Task: estimate the r²SCAN result for Ru at the Σ5 (310)[001] symmetric tilt grain boundary in fcc Rh (substituting for Rh 2.9 Å from the boundary plane, one solute atom per 0.91 nm²) (remark: this method missed its lab check).
Answer: segregation energy relative to a substitutional site in bulk Rh (negative = favorable segregation) 0.03 eV

Task: estimate the r²SCAN result for Ti at the Rh(111)/Ti-terminated TiN(111) coincidence interface (substitution at the most open Rh site, coverage one solute per 1.00 nm², 16 and 13 surface cells matched, relative rotation 13.9°, TiN strained -0.4% and -0.4%) (remark: not checked against measurements; an idealized interface, with no sites tried inside the TiN).
Answer: segregation energy relative to a substitutional site in bulk Rh (negative = favorable segregation) 1.45 eV

Task: estimate the GGA-PBEsol result for Cl at the coincidence interface of Rh(111) with O-terminated α-quartz SiO2(0001) (one solute atom per 0.81 nm², matched at 13:4 surface cells, rotated by 13.9°, SiO2 strained by -1.5% and -1.5%) (remark: not checked against measurements; an idealized interface, with no sites tried inside the SiO2; a lower, rearranged form isn't counted).
Answer: segregation energy at the most stable site, relative to a substitutional site in bulk Rh (negative = favorable segregation) -2.85 eV

Task: estimate the RPBE result for Zn at the Rh(111)/β-Si3N4(0001) coincidence interface (Γ = 1/1.56 atoms/nm², 25:3 interface supercell, twisted by 30°, Si3N4 lattice strained 2% and 2%) (remark: not checked against measurements; an idealized interface, with no sites tried inside the Si3N4).
Answer: segregation energy at the most stable site, relative to a substitutional site in bulk Rh (negative = favorable segregation) -0.53 eV

Q: What does r²SCAN give for interfacial Cl at coincident Rh(111)/Ti(0001) (solute coverage 1 atom per 1.00 nm², 16:13 coincidence cell, 13.9° rotation, Ti strained 1.6% and 1.6%) (remark: not checked against measurements; an idealized interface, with no sites tried inside the Ti; a lower, rearranged form isn't counted)?
A: The segregation energy at the most stable site, relative to a substitutional site in bulk Rh (negative = favorable segregation) is -0.84 eV.

Task: estimate the r²SCAN result for Si segregant at the Ta-terminated Rh(111)/WC-type TaN(0001) coincidence interface (substitution at the most open Rh site, coverage one solute per 1.00 nm², 16 and 13 surface cells matched, relative rotation 13.9°, TaN strained 1.5% and 1.5%) (remark: not checked against measurements; an idealized interface, with no sites tried inside the TaN).
Answer: segregation energy relative to a substitutional site in bulk Rh (negative = favorable segregation) 0.27 eV

Task: estimate the r²SCAN result for Cu at the metal/ceramic-type coincidence boundary joining Rh(111) to the Si-terminated (111) face of 3C-SiC (solute replacing the most compressed Rh atom, one per 0.75 nm², 4:3 surface-cell coincidence, 30° rotation, strain on SiC 0.7% and 0.7%) (remark: not checked against measurements; an idealized interface, with no sites tried inside the SiC).
Answer: segregation energy relative to a substitutional site in bulk Rh (negative = favorable segregation) -0.14 eV